Computed values

compound & theory & remark & result \\
\hline
tetragonal Mo$_5$Si$_3$(100)/hexagonal Hf(10$\bar{1}$0) & r2SCAN+rVV10 & - & work of separation 4.64 J/m²; shortest distance across 2.59 Å; contact potential 0.41 eV \\
Ni(001) on an O-terminated PtCoO$_2$(01$\bar{1}$1) substrate & r2SCAN+rVV10 & - & work of separation 2.89 J/m²; work of adhesion (at most twice the metal's surface energy) 2.89 J/m²; contact angle 90 degrees; spacing 1.33 Å \\
tetragonal Bi$_2$O$_2$Se(101)/orthorhombic BaH$_2$(100) & r2SCAN+rVV10 & - & work of separation 0.58 J/m²; shortest distance across 2.10 Å; interface dipole -0.20 eV \\
tetragonal CuAl$_2$(110)/hexagonal WSe$_2$(0001) & r2SCAN+rVV10 & this method failed a lab check: work of separation & work of separation 0.44 J/m² \\
Ruddlesden-Popper Ba$_2$ZrS$_4$(001)/tetragonal ZrO$_2$(001) & r2SCAN+rVV10 & - & work of separation 0.87 J/m²; shortest distance across 2.67 Å; interface dipole -1.67 eV \\
rhombohedral Bi$_2$Te$_3$(0001)/orthorhombic Ag$_5$SbS$_4$(010) & r2SCAN+rVV10 & - & work of separation 0.25 J/m²; shortest distance across 3.40 Å; interface dipole -0.28 eV \\
tetragonal W$_5$Si$_3$(110)/trigonal SiTe$_2$(10$\bar{1}$0) & r2SCAN+rVV10 & - & work of separation 2.49 J/m²; shortest distance across 2.49 Å; contact potential 0.29 eV \\
Li(110) on a W-terminated W$_2$B(001) substrate & r2SCAN+rVV10 & - & work of separation 2.32 J/m²; work of adhesion (at most twice the metal's surface energy) 1.10 J/m²; contact angle 0 degrees; spacing 2.34 Å \\
P4/nmm HfSiS(001) on P21/m TaS3(10-2) & r2SCAN+rVV10 & - & work of separation 0.27 J/m²; shortest distance across 2.79 Å; contact potential -0.08 eV \\
tetragonal SrGa$_4$(112)/delafossite CuCrO$_2$(1$\bar{1}$02) & r2SCAN+rVV10 & this method failed a lab check: work of separation & work of separation 1.11 J/m² \\
Fm-3m Pt(111) on Pnnm In4Se3(010) & r2SCAN+rVV10 & this method failed a lab check: work of separation & work of separation 1.72 J/m² \\
cubic Si(100)/rock-salt MgO(100) & r2SCAN+rVV10 & - & work of separation 0.66 J/m²; shortest distance across 1.73 Å; interface dipole 2.03 eV \\